Calculated properties

compound; space group; method; remark; result
GeIn₂Li₂S₆; Cc; r2SCAN; -; elastic constant (C46) -1.7 GPa
Hf₃P₂; Pnma; r2SCAN; -; "elastic constant (C44) 110 GPa; elastic constant (C55) 88.5 GPa; elastic constant (C66) 107 GPa"
Ca₃Pd₄Sr₃; Amm2; r2SCAN; -; "elastic constant (C44) 16.2 GPa; elastic constant (C55) 23.3 GPa; elastic constant (C66) 22.6 GPa"
VWMo3; Cmcm; r2SCAN; -; "elastic constant (C44) 94.8 GPa; elastic constant (C55) 164 GPa; elastic constant (C66) 94.6 GPa"
Ca₂Cu₄Ga₃Mg; P4̄m2; r2SCAN; -; "elastic constant (C11) 98.9 GPa; elastic constant (C12) 49.0 GPa; elastic constant (C13) 62.5 GPa; elastic constant (C33) 97.5 GPa; elastic constant (C44) 24.7 GPa; elastic constant (C66) 27.4 GPa"
La2Pd3AuGe4; P-4m2; r2SCAN; -; "elastic constant (C11) 176 GPa; elastic constant (C12) 63.4 GPa; elastic constant (C13) 97.5 GPa; elastic constant (C33) 164 GPa; elastic constant (C44) 52.4 GPa; elastic constant (C66) 27.8 GPa"
Cu₄F₂La₃P₄; I4/mmm; r2SCAN; -; "elastic constant (C11) 209 GPa; elastic constant (C12) 48.7 GPa; elastic constant (C13) 78.7 GPa; elastic constant (C33) 144 GPa; elastic constant (C44) 48.7 GPa; elastic constant (C66) 49.1 GPa"
SiV₂; Pnma; r2SCAN; -; "elastic constant (C11) 291 GPa; elastic constant (C12) 112 GPa; elastic constant (C13) 45.7 GPa; elastic constant (C22) 239 GPa; elastic constant (C23) 61.1 GPa; elastic constant (C33) 317 GPa"
Ga₂SrTe₄; I422; r2SCAN+rVV10; -; "elastic constant (C11) 42.8 GPa; elastic constant (C12) 21.6 GPa; elastic constant (C13) 16.5 GPa; elastic constant (C33) 75.3 GPa; elastic constant (C44) 20.7 GPa; elastic constant (C66) 19.5 GPa"
La12Cr5C15; P-62m; r2SCAN; -; "elastic constant (C11) 192 GPa; elastic constant (C12) 57.7 GPa; elastic constant (C13) 52.1 GPa; elastic constant (C33) 196 GPa; elastic constant (C44) 32.1 GPa"
F₈OSb₂; C2/m; r2SCAN+rVV10; elastically unstable; elastic constant (C46) -0.3 GPa
Pd4AuZn3; P4/mmm; r2SCAN; -; "elastic constant (C11) 217 GPa; elastic constant (C12) 119 GPa; elastic constant (C13) 147 GPa; elastic constant (C33) 190 GPa; elastic constant (C44) 77.8 GPa; elastic constant (C66) 60.4 GPa"
Fe₃Ni₂O₂₄P₆Sb; R3; r2SCAN+U; -; elastic constant (C15) 0.4 GPa
Ir₂La₄Rh; C2/m; r2SCAN; -; "elastic constant (C11) 72.4 GPa; elastic constant (C12) 50.9 GPa; elastic constant (C13) 43.3 GPa; elastic constant (C22) 102 GPa; elastic constant (C23) 48.0 GPa; elastic constant (C33) 95.2 GPa"
O₅PdSe₂; C2/c; r2SCAN+rVV10; -; "elastic constant (C11) 61.0 GPa; elastic constant (C12) 15.3 GPa; elastic constant (C13) 7.7 GPa; elastic constant (C22) 57.4 GPa; elastic constant (C23) 24.0 GPa; elastic constant (C33) 48.4 GPa"
HfZrSbP; P-3m1; r2SCAN; -; "elastic constant (C11) 189 GPa; elastic constant (C12) 77.6 GPa; elastic constant (C13) 94.9 GPa; elastic constant (C33) 213 GPa; elastic constant (C44) 116 GPa; elastic constant (C14) -1.0 GPa"
C14H11LiO4; P-1; r2SCAN+rVV10; -; "elastic constant (C11) 27.2 GPa; elastic constant (C12) 10.2 GPa; elastic constant (C13) 7.7 GPa; elastic constant (C22) 16.1 GPa; elastic constant (C23) 10.2 GPa; elastic constant (C33) 27.0 GPa"
Co₃P₂Sr; C2/m; r2SCAN; -; elastic constant (C46) 4.9 GPa
Ag₂F₆GaPd; P1̄; r2SCAN; -; "elastic constant (C45) 4.2 GPa; elastic constant (C46) -10.3 GPa; elastic constant (C56) -2.8 GPa"
Sb₆Sc₅Y; C2/m; r2SCAN+rVV10; -; "elastic constant (C44) 56.6 GPa; elastic constant (C55) 56.3 GPa; elastic constant (C66) 42.0 GPa; elastic constant (C15) -19.9 GPa; elastic constant (C25) 20.0 GPa; elastic constant (C35) -0.1 GPa"
BaGa₄O₈Sr; P3̄1m; r2SCAN; -; "elastic constant (C11) 168 GPa; elastic constant (C12) 98.8 GPa; elastic constant (C13) 60.5 GPa; elastic constant (C33) 147 GPa; elastic constant (C44) 43.3 GPa; elastic constant (C15) -0.1 GPa"
Se₄V₂Zr; Cm; r2SCAN; -; elastic constant (C46) 8.3 GPa
Y6Ge3S14; P3; r2SCAN; -; "elastic constant (C11) 114 GPa; elastic constant (C12) 41.1 GPa; elastic constant (C13) 55.1 GPa; elastic constant (C33) 55.7 GPa; elastic constant (C44) 43.5 GPa; elastic constant (C14) 1.5 GPa"
Cu2SeS; P-4m2; r2SCAN; -; "elastic constant (C11) 110 GPa; elastic constant (C12) 64.4 GPa; elastic constant (C13) 79.5 GPa; elastic constant (C33) 97.3 GPa; elastic constant (C44) 23.8 GPa; elastic constant (C66) 7.7 GPa"